tetragonal As2CdHgP2 (space group P4_1), temperature: 300 by r²SCAN => lattice contribution to the thermal conductivity at 300 K, maximized over direction (Boltzmann equation, r2SCAN functional) 1.33 W m-1 K-1, r2SCAN-BTE orientationally averaged lattice thermal conductivity at 300 K in the isotopically pure limit 1.32 W m-1 K-1, four-phonon scattering rate of heat-carrying phonons normalized to their total rate at 300 K (Boltzmann equation, r2SCAN functional) 14.8 %, Λ50 at 300 K (phonon BTE, r2SCAN) 144.5 nm, κph,a (300 K, r2SCAN BTE) 1.33 W m-1 K-1, lattice thermal cond. κ_latt ∥ b (T = 300 K, r2SCAN, Boltzmann eq.) 1.33 W m-1 K-1
rhombohedral CGaGeN (space group R3m), temperature: 300 by r²SCAN => lattice thermal conductivity along [001] at 300 K obtained by solving the BTE with r2SCAN force constants 150.52 W m-1 K-1
orthorhombic AuNa2P (space group Cmcm), temperature: 600, bands: hse06, doping: 19 by Boltzmann transport at a constant relaxation time (r2SCAN's bands fitted to HSE06's, with spin-orbit coupling) => thermopower at 600 K for 10¹⁹ cm⁻³ hole doping within the constant scattering time approximation 393 μV K⁻¹, hole conductivity effective mass at 600 K and a carrier concentration of 10¹⁹ cm⁻³ 0.77 m_e, Nv*K* (p-type, 10¹⁹ cm⁻³, 600 K) 1.6, power factor S²σ at optimal hole doping at 600 K for a relaxation time of 10 fs 35.2 μW/(cm K²), maximum p-type power factor along the best axis at 600 K (τ = 10 fs) 73.3 μW/(cm K²), p-type PF_best/PF_worst at 600 K and the optimal doping for the best axis 12.4
cubic RuZn6 (space group Fm-3m), spin-paired calculation by r²SCAN => calculated band gap Eg 0.00 eV